Calculated properties

When ZnLaSi (#119) is calculated with vdW-DF2, the density of states within about 0.2 eV of the Fermi energy is 0.623 states/eV per atom.